Simulation summary

Within r2SCAN meta-GGA, Ag2CO3 (space group P21/m) (+1.5% biaxial strain in the (010) plane) is found to have an energy relative to the unstrained cell of 1.564 meV/atom and a mean in-plane stress, positive in tension of 1.319 GPa.

Within EAM (force field), columbium ((001)-plane biaxial strain: -2%) is found to have an energy relative to the unstrained cell of 11.31 meV/atom and a mean in-plane stress, positive in tension of -5.217 GPa.

Within Tersoff (force field), Ge2Si (space group I-4m2) (sheared by +1.5% between the [001] and [110] axes) is found to have an energy relative to the unstrained cell of 1.049 meV/atom and a shear stress of 1.035 GPa.

SnCd4Se5 (space group I-4) ((001)-plane biaxial strain: +1%) was studied in DFT-LDA, where its energy relative to the unstrained cell equals 0.559 meV/atom and its mean in-plane stress, positive in tension equals 0.304 GPa.

Within non-SCC DFTB (tight binding), alpha-quartz SiO2 (space group P3221) (+0.5% uniaxial strain along [0001]) is found to have an energy relative to the unstrained cell of 0.066 meV/atom and a uniaxial stress, positive in tension of 0.340 GPa.

LuMoO4Cl (space group P-1) ((001)-plane biaxial strain: +1%) was studied in GGA-PBEsol, where its energy relative to the unstrained cell equals 1.466 meV/atom and its mean in-plane stress, positive in tension equals 1.414 GPa.

HgTe (space group P3221) (+1.2% shear strain between [11-20] and [0001]) was studied in GGA-PBEsol, where its energy relative to the unstrained cell equals 0.247 meV/atom and its shear stress equals 0.221 GPa.

Li2HgSiSe2Te2 (space group Fmm2) (sheared by +1.2% between the [010] and [100] axes) was studied in GGA-PBEsol, where its energy relative to the unstrained cell equals 0.097 meV/atom and its shear stress equals 0.098 GPa.

Within PET-OMat-S (machine-learned potential), Ca3WO6 (space group P21/c) (+1.2% biaxial strain in the (100) plane) is found to have an energy relative to the unstrained cell of 2.657 meV/atom and a mean in-plane stress, positive in tension of 2.612 GPa.

Within PET-OMat-S (machine-learned potential), L12 FePt3 (space group Pm-3m) (+1.6% biaxial strain in the (001) plane, other dimensions held) (remark: not the ground state) is found to have an energy relative to the unstrained cell of 10.50 meV/atom and a mean in-plane stress, positive in tension of 6.946 GPa.

Within SevenNet-0 (machine-learned potential), MgCd2ZnSO3 (space group Pm) (+0.8% uniaxial strain along [010]) is found to have an energy relative to the unstrained cell of 0.234 meV/atom and a uniaxial stress, positive in tension of 0.566 GPa.

Fr2CuAgTiS4 (space group C222) (ε_[010] = +2%, uniaxial) was studied in GGA-PBEsol, where its energy relative to the unstrained cell equals 1.337 meV/atom and its uniaxial stress, positive in tension equals 0.833 GPa.

AlN (space group Fm-3m) (-0.5% biaxial strain in the (111) plane) was studied in vdW-DF-C09, where its energy relative to the unstrained cell equals 0.899 meV/atom and its mean in-plane stress, positive in tension equals -3.470 GPa.

Within PET-OMAD-S (machine-learned potential), PdTe5 (space group P2/m) (sheared by +3.6% between the [100] and [010] axes) is found to have an energy relative to the unstrained cell of 4.470 meV/atom and a shear stress of 1.447 GPa.

MgAg2GeSe4 (space group I-4) (under uniaxial strain of +1.6% in the [100] direction, other dimensions fixed) was studied in DFT-LDA, where its energy relative to the unstrained cell equals 1.448 meV/atom and its uniaxial stress, positive in tension equals 1.163 GPa.

Within r2SCAN meta-GGA, CdHgSTe (space group Pmm2) (+1.6% biaxial strain parallel to (001), zero out-of-plane strain) is found to have an energy relative to the unstrained cell of 4.984 meV/atom and a mean in-plane stress, positive in tension of 1.591 GPa.